DFT results

Ba2Ge2MgZn (P-4m2, #115) | HSE12+SOC | computed Eg 0.00 eV
MgZnSi2P4 (I-4), on the lattice of CdZnSi2P4 | hybrid DFT (HSE06) | computed Eg 2.10 eV
Cd3S2Te (Imm2, #44) | HISS | computed Eg 1.75 eV
CsCa2TaO5 (Immm) | DFT (PBEsol) | computed Eg 3.22 eV
CdPbS3Sn (P3m1, #156) | hybrid DFT (HSE06) | computed Eg 0.84 eV
rutile O2Sn (P42/mnm, #136), +1.2% [001] uniaxial strain | DFT (LDA) | computed Eg 1.06 eV; vs experiment: unstrained O2Sn (P42/mnm): band gap = 3.6 eV (bulk)
MgSiZr (P-6m2, #187) | hybrid DFT (HSE06) | computed Eg 0.00 eV
chalcostibite CuS2Sb, +1% [001] uniaxial strain | TASK | computed Eg 1.34 eV; vs experiment: unstrained CuS2Sb (Pnma): band gap = 1.5 eV (approximate)